monoclinic ordered GaAs0.8Sb0.2 [Cm, #8]; optB88-vdW (remark: doubtful: it includes the strain energy of another functional's geometry); enthalpy of formation: -0.3 eV per atom
Sc2Ir [I4/mmm]; hybrid DFT (HSE06); enthalpy of formation: -0.8 eV per atom
BeZn3S3Se [R3m]; PET-OMat-S+D3(BJ) (machine-learned potential); enthalpy of formation: -0.9 eV per atom
tetragonal TiAgAu [I4mm, #107]; DFT (PBEsol); enthalpy of formation: -0.3 eV per atom
hexagonal YSeH [P6_3/mmc, #194]; DFT-LDA; enthalpy of formation: -1.6 eV per atom
PbRuTeO6 [P312]; hybrid DFT (HSE06); enthalpy of formation: -1.1 eV per atom
trigonal CsMgRhCl6 [P312, #149]; BEEF-vdW; enthalpy of formation: -1.5 eV per atom
Sc4NiPt3Sb4 [P-43m]; DFT (PBEsol); enthalpy of formation: -1.1 eV per atom
orthorhombic Tl2PdO2 [Cmc2_1, #36]; hybrid DFT (HSE06) (remark: doubtful: it relaxed to a cell whose proportions differ from the given one's by over 8%); enthalpy of formation: -0.5 eV per atom
monoclinic SrTa2O6 [C2/m, #12]; r2SCAN+D3(BJ)-ATM; enthalpy of formation: -3.3 eV per atom
HgCd3S3Te [R3m]; hybrid DFT (HSE06) (remark: doubtful: it includes the strain energy of another functional's geometry); enthalpy of formation: -0.6 eV per atom
Ti3VC2P2 [P3m1]; r2SCAN+D3(BJ)+SOC; enthalpy of formation: -1.1 eV per atom